Simulation summary

- Ru2BC [P-6m2], 4 + 4 superlattice: PBEsol average DOS within approximately ±0.4 eV of the Fermi level 0.386 states/eV per atom
- ordered Hf0.5Ti0.5CoB3 [C2/m], 2/2 SL: vdW-DF2 average DOS within approximately ±0.4 eV of the Fermi level 0.328 states/eV per atom
- ZrSnS4 [C2/m]: rev-vdW-DF2 average DOS within approximately ±0.4 eV of the Fermi level 0.167 states/eV per atom
- Zr2Ti2Mn3Rh [P4mm], 2/2 SL: r2SCAN (remark: doubtful) average DOS within approximately ±0.4 eV of the Fermi level 0.873 states/eV per atom, spin polarisation of the electronic states near the Fermi level -33.55 %, largest on-site spin moment 3.530 μB
- NbVTe4 [P-3m1], 1/1 SL: HSE06+D3(BJ) average DOS within approximately ±0.4 eV of the Fermi level 0.377 states/eV per atom, spin polarisation of the electronic states near the Fermi level 16.05 %, largest on-site spin moment 1.874 μB
- Cu2Zn2Ge [P-3m1]: HSE06 average DOS within approximately ±0.4 eV of the Fermi level 0.204 states/eV per atom
- ordered Cu2GeSe1.5S1.5 [Pmm2], 2/2 SL: r2SCAN average DOS within approximately ±0.4 eV of the Fermi level 0.145 states/eV per atom
- ordered Pd2Al1.5Ga1.5 [P2/c], 2/2 SL: PBEsol (remark: doubtful) average DOS within approximately ±0.4 eV of the Fermi level 0.265 states/eV per atom
- TiSeS [Imma], 1/1 SL: r2SCAN average DOS within approximately ±0.4 eV of the Fermi level 0.180 states/eV per atom
- PbTiS3 [Pm-3m]: PBEsol average DOS within approximately ±0.4 eV of the Fermi level 0.314 states/eV per atom
- ordered Ba0.5Sr0.5NiS3 [P-3m1], 2/2 SL: LDA (remark: doubtful: the average over energy may be far from the value at the Fermi level itself, and can even change the other way) average DOS within approximately ±0.4 eV of the Fermi level 0.534 states/eV per atom
- TaTiCo6 [P4/nmm], 2/2 SL: PBEsol (remark: doubtful) average DOS within approximately ±0.4 eV of the Fermi level 1.249 states/eV per atom, spin polarisation of the electronic states near the Fermi level -28.68 %, largest on-site spin moment 1.064 μB
- ZnSnGePBi [P1]: rSCAN average DOS within approximately ±0.4 eV of the Fermi level 0.158 states/eV per atom
- ordered Hf0.5Zr0.5TiIr [Pmma], 2/2 SL: GAM average DOS within approximately ±0.4 eV of the Fermi level 0.791 states/eV per atom
- Ba2CuZn4Ge3 [P-4m2]: r²SCAN+SOC average DOS within approximately ±0.4 eV of the Fermi level 0.332 states/eV per atom
- VWBC [Pmm2], 2/2 SL: SCAN average DOS within approximately ±0.4 eV of the Fermi level 0.442 states/eV per atom
- PtZnO2 [R-3m]: LDA average DOS within approximately ±0.4 eV of the Fermi level 0.623 states/eV per atom
- ordered AlAs0.5P0.5 [P-6m2], 3/3 SL: r2SCAN average DOS within approximately ±0.4 eV of the Fermi level 0.157 states/eV per atom, Hill shear modulus 44.29 GPa, isotropic Young's modulus in the Voigt–Reuss–Hill (VRH) scheme 116.2 GPa, Voigt-Reuss-Hill Poisson ratio ν_VRH 0.311, longitudinal wave speed cL in a polycrystal 6.436 km/s, S-wave velocity of the polycrystalline material 3.369 km/s
- CaRhSiN [P4/nmm]: r2SCAN average DOS within approximately ±0.4 eV of the Fermi level 0.161 states/eV per atom
- LaDyCo4B2C2 [Amm2], 1/1 SL: HSE12 (remark: not the ground state) average DOS within approximately ±0.4 eV of the Fermi level 0.231 states/eV per atom, spin polarisation of the electronic states near the Fermi level 12.62 %, largest on-site spin moment 5.083 μB
- ordered MnFe2Si0.5Ge0.5 [P4/mmm], 1/1 SL: WC average DOS within approximately ±0.4 eV of the Fermi level 0.865 states/eV per atom, spin polarisation of the electronic states near the Fermi level -21.50 %, largest on-site spin moment 2.278 μB, E_MAE (easy axis > 0) -0.072 meV atom⁻¹, Ku -1.018 MJ/m³, orbital moment of the most magnetic element 0.027 μB
- Sc6AsPS4 [Pmmm], 1 + 1 superlattice: PBEsol average DOS within approximately ±0.4 eV of the Fermi level 0.424 states/eV per atom
- HgCu2SbS4 [I-42m]: PBEsol (remark: doubtful: the average over energy may be far from the value at the Fermi level itself, and can even change the other way) average DOS within approximately ±0.4 eV of the Fermi level 0.323 states/eV per atom
- VTe2 [P-3m1]: LDA average DOS within approximately ±0.4 eV of the Fermi level 0.761 states/eV per atom, largest on-site spin moment 0.000 μB, spin polarisation of the electronic states near the Fermi level 38.42 %